DFT results

At the r2SCAN+rVV10 level, NF3 on an initially clean (10-10) surface of GaN (coverage 1.01 per nm², intact) (remark: at best metastable, as a reacted form is lower in r2SCAN+rVV10) shows a minimum N-Ga distance between adsorbate N and surface Ga of 2.44 Å and a largest F-N bond length change, adsorbed minus free molecule of -0.016 Å.